Computed values

crystal  system  theory  remark  result
low-density non-crystalline InGaZnO<sub>4</sub> (mass density 5.24 g/cm³)  O atom (neighbours Zn at 2.02 Å (which has 4 O), In at 2.07 Å (6 O), Zn at 2.14 Å (5 O), In at 2.18 Å (4 O); 5.28 Å from the defect) at an O vacancy holding one H (charge 0; as H on metal; the missing O was bonded to 2 Ga and 1 Zn; nearest metals Ga at 1.7 Å, Zn at 2.0 Å, Ga at 2.3 Å, Zn at 3.0 Å and Zn at 3.4 Å)  LAK on r2SCAN geometries  a learned potential made the glass; it may ionize in a larger cell; this form is never the stable one in HSE06  s-projected atomic spin population (PAW sphere) 0.007 electrons; n<sub>p</sub>↑ − n<sub>p</sub>↓ within the atomic PAW sphere 0.075 electrons
N-precovered Ir(111) (5.8 N per nm²) with adsorbed CHC  supercell area of 1.03 nm²  optB88-vdW//rev-vdW-DF2  the same calculation in rev-vdW-DF2 missed its lab check on clean surfaces; the layer rearranges into a higher form than its reference, and a lower one may exist  ΔE<sub>form</sub> (ref. CH<sub>4</sub>(g) and H<sub>2</sub>(g)) 3.63 eV; ΔΔE_ads vs. clean surface (positive = weaker binding) 1.01 eV